Computed values

r²SCAN gives La3Ag2Ga (space group No. 123) a Ga-site Vzz of -3.65 ×10²¹ V/m², an electric field gradient asymmetry η at the gallium nucleus of 0.00, an unsigned quadrupole coupling constant (QCC) of Ga of 15.1 MHz and a maximum gallium nuclear quadrupole resonance (NQR) frequency of 7.55 MHz.